Computed values

CuI* → Cu* + I* on θ-CuAl2(001) terminated by Al, CH3-precovered at 6.8 per nm², cell cross-section 1.46 nm^2 by r²SCAN+rVV10//rev-vdW-DF2 (remark: this method puts whole depositions too far uphill; the surface itself rearranges; the layer rearranges into a higher form than its reference, and a lower one may exist; an adsorbed atom has sunk below the surface) -> surface reaction energy ΔE, each adsorbate in its own cell -0.54 eV
amorphous InGaZnO4 with 6.9 OH per nm², reaction OH* + aniline → NHPh* + H2O (surface group's replacement), 1.16 nm² cell by HSE06-D3(BJ)//r²SCAN+rVV10 (remark: not checked against measurements; one patch of a glass that a learned potential made; other bonds change too) -> reaction energy after byproduct desorption, relative to the separated reactants 0.12 eV, energy cost of releasing the product molecule from the surface into the gas phase 0.94 eV
H2* → 2 H* on the (110) facet of Al3Ta, Al-terminated and precovered with 15.8 Ta per nm², cell cross-section 1.4 nm^2 by r²SCAN+rVV10//rev-vdW-DF2 (remark: not checked against measurements; an adsorbed state may be short-lived; it may split as it lands) -> surface reaction energy ΔE, each adsorbate in its own cell -2.07 eV
the reaction MoO2NBr* → MoO2Br* + N* on Mo/N-terminated β-Mo2N(001) by r²SCAN+rVV10//rev-vdW-DF2 (remark: this method puts whole depositions too far uphill) -> surface reaction energy ΔE, each adsorbate in its own cell -0.08 eV
hydrogen-passivated Si(100)-2×1 surface with one hydrogen atom on each dimer atom, etch step (*Si)2(*SiH)SiH + H2O2(g) → (*Si)(*SiH)SiH(OH) + *Si(OH) (H2O2 breaking the Si-Si back bond; doped with P; P in place of a subsurface Si, two bonds from the site), supercell cross-section 1.18 nm² by rev-vdW-DF2//r²SCAN+rVV10 (remark: not checked against measurements; a state is metallic, and so sensitive to the k-mesh; for very heavy doping, and the dopant's effect is uncertain by about 0.1 eV) -> reaction energy ΔE_r (product relative to isolated reactants) -3.78 eV
step Al(N,N'-dimethylacetamidinate)(CH3)* → Al(CH3)* + N,N'-dimethylacetamidinate* on Al-terminated NiAl(100), Me-amd: N,N'-dimethylacetamidinate by RPBE//rev-vdW-DF2 (remark: this method puts whole depositions too far uphill) -> surface reaction energy ΔE, each adsorbate in its own cell -0.46 eV
reaction ZrHCp2Cl* + H* → ZrCp2Cl* + H2* on Al-terminated D023-ZrAl3(110) by optB88-vdW//rev-vdW-DF2 (remark: this method puts whole depositions too far uphill) -> surface reaction energy ΔE, each adsorbate in its own cell 0.70 eV
W(cyclo-CCHCHCHCHCH)(C6H6)* → W(C6H6)* + cyclo-CCHCHCHCHCH* on W(110) by rev-vdW-DF2 (remark: this method puts whole depositions too far uphill; an adsorbate's ring lies on the surface, and has nearly left its metal) -> surface reaction energy ΔE, each adsorbate in its own cell 0.29 eV